RPBE predicts that the (111) facet of Hf₄N in Pm3̄m (slab: large) has a ΔE_H (RPBE) of -1.112 eV.
RPBE gives Cu₈Ag in I4/mmm (remark: relaxed again to a volume 8% larger than its try's) a ΔE_H (RPBE) of 0.04 eV and a *OH adsorption energy ΔE from RPBE of 0.13 eV.